[RPBE] Pd3Co3GeSi2 (P-6) (remark: doubtful: it includes the strain energy of another functional's geometry): enthalpy of formation = -0.34 eV per atom
[PBE+D3(BJ)] 3R-molybdenum diselenide (R3m), biaxial ε∥ = +1%, (0001) plane: cell volume per atom = 20.0 A^3/atom
[DFT-PBE] ordered Mg0.25Zn0.75O (Amm2): longest O–neighbour distance in the first coordination sphere = 2.049 Å
[HSEsol] magnesium metaphosphate (P42/mnm): theoretical bandgap energy = 4.56 eV
[DFT-r2SCAN] TiSSe, sheet, on the lattice of SnSSe (remark: doubtful): E_vac − E_CBM = 5.51 eV
[DFT-PBE] ordered In0.5Ga1.5SbN3 (P3m1), using the InGa3Al2N6 cell parameters: electronic DOS in a window of about ±0.4 eV centered on the Fermi energy = 0.132 states/eV per atom
[DFT-PBE] RhPtO4 (Pmmm), biaxial ε∥ = +2.4%, (001) plane: length of lattice vector a = 3.243 Å, b-axis lattice constant = 6.599 Å, length of lattice vector c = 6.373 Å, D_calc = 8.813 g/cm3, average nearest-neighbor distance = 2.005 Å, min. Rh–1NN distance = 1.969 Å
[DFT (LDA)] YIn2AlN4 (P2/m): average In-site bond length (6 nearest neighbors) = 2.318 Å